With DFT-LDA, we obtain for wurtzite GaN with Li on 12.5% of the cation sites and Ta on 12.5% of the cation sites (stress-free, one quasi-random Ga36Li6Ta6N48 cell, lowest unconstrained path found for polarization reversal in 48 formula units) (remark: not checked against measurements) a switching barrier E_b of 66.3 meV per formula unit.
Calculations on wurtzite Al₀.₆₇Sc₀.₃₃N with Ti on 8.33% of the cation sites and C on 8.33% of the anion sites (stress-free, single Al₂₈Sc₁₆Ti₄C₄N₄₄ special quasirandom structure, collective polarization reversal through the hexagonal-BN-like intermediate) with r2SCAN meta-GGA (remark: not checked against measurements) yield a switching barrier E_b of 73.1 meV per formula unit, an energy difference between the reversed and initial states at fixed dopant positions of 25.2 meV per formula unit and a spontaneous polarization P_s (half the switched charge along c) of 102.5 μC/cm2.
With r2SCAN+rVV10, we obtain for polar orthorhombic (Pca21) ZrO2 with Si on 3.12% of the cation sites and Ce on 3.12% of the cation sites (stress-free, one quasi-random Zr30SiCeO64 cell, lowest unconstrained path found for polarization reversal in 32 formula units) (remark: not checked against measurements; the path passes a structure below both polar states; its saddle is one of uniform reversal) a switching barrier E_b of 2.6 meV per formula unit.
With r2SCAN meta-GGA, we obtain for polar orthorhombic (Pca21) ZrO2 with uncompensated vacancies on 3.12% of the O sites ((111) film at 0% biaxial strain, Zr32O62 cell, uniform polarization reversal through the tetragonal structure) (remark: not checked against measurements) a switching barrier E_b of 42.7 meV per formula unit, an energy difference between the reversed and initial states at fixed dopant positions of 0.1 meV per formula unit and a spontaneous polarization P_s (half the switched charge along c) of 53.7 μC/cm2.
With r2SCAN meta-GGA, we obtain for wurtzite AlN with Be on 25% of the cation sites and Sn on 25% of the cation sites (stress-free, one quasi-random Al24Be12Sn12N48 cell, lowest unconstrained path found for polarization reversal in 48 formula units) (remark: not checked against measurements) a switching barrier E_b of 70.2 meV per formula unit.
With DFT-LDA, we obtain for polar orthorhombic (Pca21) HfO2 with Y on 6.25% of the cation sites and Nb on 6.25% of the cation sites ((001) film at 0% biaxial strain, one quasi-random Hf28Y2Nb2O64 cell, uniform polarization reversal with the polar and spacer layers swapping roles) (remark: not checked against measurements) a switching barrier E_b of 63.6 meV per formula unit, an energy difference between the reversed and initial states at fixed dopant positions of -1.4 meV per formula unit and a spontaneous polarization P_s (half the switched charge along c) of 56.5 μC/cm2.
Calculations on polar orthorhombic (Pca21) HfO2 with Sc on 6.25% of the cation sites and compensating vacancies on 1.56% of the O sites ((111) film at -1% biaxial strain, one quasi-random Hf30Sc2O63 cell, uniform polarization reversal through the tetragonal structure) with HSE06 on r2SCAN+rVV10 geometries (remark: not checked against measurements) yield a switching barrier E_b of 58.3 meV per formula unit.
Calculations on AlN (wurtzite), Mg content 25% and Sn content 25% of cation sites (stress-free, single Al₂₄Mg₁₂Sn₁₂N₄₈ special quasirandom structure, collective polarization reversal through the hexagonal-BN-like intermediate) with r2SCAN meta-GGA (remark: not checked against measurements) yield a switching barrier E_b of 213.2 meV per formula unit, an energy difference between the reversed and initial states at fixed dopant positions of 1.2 meV per formula unit and a spontaneous polarization P_s (half the switched charge along c) of 121.1 μC/cm2.
Calculations on wurtzite ZnS with Mg on 25% of the cation sites (stress-free, one quasi-random Zn36Mg12S48 cell, uniform polarization reversal through the layered hexagonal structure) with r2SCAN+rVV10 (remark: not checked against measurements) yield a switching barrier E_b of 277.3 meV per formula unit and an energy difference between the reversed and initial states at fixed dopant positions of 0.1 meV per formula unit.
Calculations on Pca2₁ Hf₀.₅Zr₀.₅O₂ with 6.25% Sr on cation sites, compensated by vacancies on 3.12% of O sites ((111)-oriented film at +2% biaxial strain, single Hf₁₅Zr₁₅Sr₂O₆₂ special quasirandom structure, lowest unconstrained polarization-switching path found for 32 formula units) with HSE06 on r2SCAN+rVV10 geometries (remark: not checked against measurements) yield a switching barrier E_b of 30.1 meV per formula unit.
Calculations on HfO₂ (polar orthorhombic, No. 29) doped with Al and Mo on 6.25% and 3.12% of the cation sites respectively (σ = 0, Hf₂₉Al₂MoO₆₄ SQS (one configuration), homogeneous P reversal through P4_2/nmc) with HSE06 on r2SCAN+rVV10 geometries (remark: not checked against measurements; the tetragonal structure is distorted) yield a switching barrier E_b of 35.9 meV per formula unit.
Calculations on GaN (wurtzite), Be content 4.17% and Ge content 4.17% of cation sites (stress-free, single Ga₄₄Be₂Ge₂N₄₈ special quasirandom structure, collective polarization reversal through the hexagonal-BN-like intermediate) with DFT-LDA (remark: not checked against measurements) yield a switching barrier E_b of 475.4 meV per formula unit, an energy difference between the reversed and initial states at fixed dopant positions of -0.7 meV per formula unit and a spontaneous polarization P_s (half the switched charge along c) of 137.9 μC/cm2.
With r2SCAN meta-GGA, we obtain for wurtzite AlN with Zn on 8.33% of the cation sites and Zr on 8.33% of the cation sites ((0001) film at +2% biaxial strain, one quasi-random Al40Zn4Zr4N48 cell, uniform polarization reversal through the layered hexagonal structure) (remark: not checked against measurements) a switching barrier E_b of 237.4 meV per formula unit, an energy difference between the reversed and initial states at fixed dopant positions of -1.1 meV per formula unit and a spontaneous polarization P_s (half the switched charge along c) of 115.1 μC/cm2.
With HSE06 on r2SCAN+rVV10 geometries, we obtain for polar orthorhombic (Pca21) HfO2 with Y on 12.5% of the cation sites, Ti on 6.25% of the cation sites and compensating vacancies on 3.12% of the O sites (stress-free, one quasi-random Hf26Y4Ti2O62 cell, uniform polarization reversal with oxygen crossing the cation planes, through Pbcm) (remark: not checked against measurements; the polar phase is strongly distorted) a switching barrier E_b of 166.4 meV per formula unit.
Calculations on Hf₀.₅Zr₀.₅O₂ (polar orthorhombic, No. 29) doped with Al and Ta on 6.25% and 6.25% of the cation sites respectively ((001)-oriented film at -2% biaxial strain, single Hf₁₄Zr₁₄Al₂Ta₂O₆₄ special quasirandom structure, lowest unconstrained polarization-switching path found for 32 formula units) with r2SCAN+rVV10 (remark: not checked against measurements; the path passes a structure below both polar states) yield a switching barrier E_b of 35.4 meV per formula unit.
With r2SCAN+rVV10, we obtain for AlN (wurtzite), Mg content 16.7% and Hf content 16.7% of cation sites ((0001)-oriented film at +2% biaxial strain, single Al₃₂Mg₈Hf₈N₄₈ special quasirandom structure, lowest unconstrained polarization-switching path found for 48 formula units) (remark: not checked against measurements) a switching barrier E_b of 53.3 meV per formula unit.
With r2SCAN meta-GGA, we obtain for Pca2₁ Hf₀.₅Zr₀.₅O₂ with 6.25% Ag on cation sites, compensated by vacancies on 4.69% of O sites (zero pressure, single Hf₁₅Zr₁₅Ag₂O₆₁ SQS realization, uniform (no nucleation or domain walls) switching via Pbcm with through-plane O displacement past the cations) (remark: not checked against measurements) a switching barrier E_b of 178.1 meV per formula unit, an energy difference between the reversed and initial states at fixed dopant positions of 21.4 meV per formula unit and a spontaneous polarization P_s (half the switched charge along c) of 66.4 μC/cm2.
Calculations on Pca2₁ ZrO₂ with 6.25% Ho on cation sites, compensated by vacancies on 1.56% of O sites (zero stress, one Zr₃₀Ho₂O₆₃ SQS supercell, best unconstrained minimum-energy path found for switching 32 f.u.) with HSE06 on r2SCAN+rVV10 geometries (remark: not checked against measurements) yield a switching barrier E_b of 27.8 meV per formula unit.
With DFT-LDA, we obtain for polar orthorhombic (Pca21) ZrO₂ ((011) film, ε_xx = ε_yy = -3%, lowest unconstrained switching pathway found, 32 f.u. switched) (remark: not checked against measurements; the path passes a structure below both polar states) a switching barrier E_b of 6.1 meV per formula unit.
Calculations on polar orthorhombic (Pca21) HfO2 with La on 6.25% of the cation sites and Ta on 6.25% of the cation sites ((001) film at +2% biaxial strain, one quasi-random Hf28La2Ta2O64 cell, uniform polarization reversal with oxygen crossing the cation planes, through Pbcm) with r2SCAN meta-GGA (remark: not checked against measurements) yield a switching barrier E_b of 186.0 meV per formula unit, an energy difference between the reversed and initial states at fixed dopant positions of 0.1 meV per formula unit and a spontaneous polarization P_s (half the switched charge along c) of 75.7 μC/cm2.
Calculations on Pca2₁ ZrO₂ with 6.25% La on cation sites, compensated by vacancies on 1.56% of O sites (-1% biaxially strained (111) film, disorder represented by a single Zr₃₀La₂O₆₃ SQS, concerted polarization flip via Pbcm as the oxygens pass between cations from one side of their plane to the other) with HSE06 on r2SCAN+rVV10 geometries (remark: not checked against measurements) yield a switching barrier E_b of 148.0 meV per formula unit.
Calculations on Mg-substituted wurtzite AlN, 18.8% on cation sites, with 6.25% of N sites vacant to compensate (zero stress, one Al₃₉Mg₉N₄₅ SQS supercell, best unconstrained minimum-energy path found for switching 48 f.u.) with DFT-LDA (remark: not checked against measurements) yield a switching barrier E_b of 70.9 meV per formula unit.
With r2SCAN meta-GGA, we obtain for wurtzite Zn0.67Mg0.33O with Sn on 4.17% of the cation sites and compensating vacancies on 4.17% of the cation sites (stress-free, one quasi-random Zn28Mg16Sn2O48 cell, uniform polarization reversal through the layered hexagonal structure) (remark: not checked against measurements) a switching barrier E_b of 21.8 meV per formula unit, an energy difference between the reversed and initial states at fixed dopant positions of -4.3 meV per formula unit and a spontaneous polarization P_s (half the switched charge along c) of 69.6 μC/cm2.
Calculations on wurtzite AlN with Ca on 8.33% of the cation sites and Hf on 8.33% of the cation sites ((0001) film at +3% biaxial strain, one quasi-random Al40Ca4Hf4N48 cell, uniform polarization reversal through the layered hexagonal structure) with r2SCAN+rVV10 (remark: not checked against measurements) yield a switching barrier E_b of 179.5 meV per formula unit, an energy difference between the reversed and initial states at fixed dopant positions of 10.1 meV per formula unit and a spontaneous polarization P_s (half the switched charge along c) of 105.8 μC/cm2.